{"formula": "TiCo2Ni", "sg": "P4/mmm", "xc": "r2SCAN", "elastic constant (C11) [GPa]": 297, "elastic constant (C12) [GPa]": 177, "elastic constant (C13) [GPa]": 140, "elastic constant (C33) [GPa]": 240, "elastic constant (C44) [GPa]": 144, "elastic constant (C66) [GPa]": 118}
{"formula": "ordered LaIn0.5Ga0.5", "sg": "Fm-3m, cubic", "xc": "r2SCAN", "interband ε2 (0.5 eV)": 8.8, "interband ε2 (0.75 eV)": 30, "interband ε2 (1 eV)": 53, "interband ε2 (1.25 eV)": 48, "interband ε2 (1.5 eV)": 38, "interband ε2 (2 eV)": 24}
{"formula": "Ga2PdRhTi2", "sg": "P-6m2, hexagonal", "xc": "r2SCAN", "remark": "metallic, and in good metals electrons carry most of the heat", "electronic thermal conductivity by Wiedemann Franz at 300 K [W/(m K)]": 25, "bulk over shear modulus": 3.37, "longitudinal sound speed [km/s]": 5.25, "transverse sound speed [km/s]": 2.42, "mean sound speed [km/s]": 2.73, "Debye temperature [K]": 331, "minimum lattice thermal conductivity [W/(m K)]": 0.93}
{"formula": "In2O7Zn4", "sg": "P63/mmc, hexagonal", "xc": "r2SCAN", "mean Bader basin volume (Zn) [Å³]": 11.0, "mean Bader basin volume (In) [Å³]": 12.2, "mean Bader basin volume (O) [Å³]": 13.7}
{"formula": "Pd4Sc2SnZn", "sg": "R-3m, rhombohedral", "xc": "r2SCAN", "bulk modulus [GPa]": 136}
{"formula": "AlTb2", "sg": "Pnma, orthorhombic", "xc": "r2SCAN", "states at the Fermi level [per eV per atom]": 0.77}
{"formula": "B10Ca2Mn", "sg": "Pbam, orthorhombic", "xc": "r2SCAN", "states at the Fermi level [per eV per atom]": 0.048}
{"formula": "AsINa6O5", "sg": "F-43m, cubic", "xc": "r2SCAN shifted to the HSE06 gap", "refractive index at long wavelengths": 1.64, "electronic permittivity": 2.70, "refractive index at 589 nm": 1.67, "Abbe number": 29, "onset of direct absorption at 1 per μm [eV]": 3.72, "calculated onset above band gap [eV]": 0.08}